When a complex of a gallium substitutional on magnesium and the magnesium vacancy in rock-salt magnesium oxide (charge +2, spin 3/2, about C2v symmetry, nucleus: Mg with 6 O at 2.03 to 2.20 Å, 4.78 Å from the atom with the most spin, mean of 2 alike) is calculated with PBEsol on HSE06 geometries (remark: the isotropic part lacks core polarization), the ²⁵Mg isotropic hyperfine coupling constant is 0.81 MHz and the ²⁵Mg axial hyperfine parameter b (A∥ = a + 2b) is -0.16 MHz.